Calculated properties

gaseous RhF2(OH)⁺ (doublet, cation of: difluoro(hydroxo)rhodium) was studied in ωB97X-D3(BJ) (remark: a ground state's spin is unsure), where its distance from the rhodium centre to a ligand fluorine atom equals 1.773 Å, its Rh–O interatomic distance equals 1.753 Å, its F–Rh–F valence angle equals 123 °, its smallest F–Rh–O valence angle equals 118 ° and its largest ∠F–Rh–O equals 119 °.
Within ωB97X-D3(BJ), the product complex for the gas-phase protonolysis reaction RhF₆ + N₂H₄ → Rh(NH₂NH)F₅ + HF (on the quartet potential energy surface) is found to have a Rh–F distance (bond broken in the reaction) of 3.59 Å, a Mayer bond index of the Rh-F bond that the reaction cleaves of 0.00, a H–N distance (bond broken in the reaction) of 2.71 Å, a Mayer bond index of the H-N bond that the reaction cleaves of 0.00, a r(Rh–N) for the bond made in the reaction of 2.03 Å and a MBO(Rh–N) for the bond formed during the reaction of 0.69.
gaseous RhF4⁻ (triplet, anion of: rhodium tetrafluoride) was studied in ωB97X-D3(BJ), where its distance from the rhodium centre to a ligand fluorine atom equals 1.895 Å, its θ_min(F–Rh–F) equals 89 ° and its maximum F–Rh–F valence angle equals 180 °.